PbCdSSe (R3m, #160) (uniaxial strain ε = +1% along [0001]) was studied in GGA-PBEsol, where its energy relative to the unstrained cell equals 0.444 meV/atom and its uniaxial stress, positive in tension equals 0.590 GPa.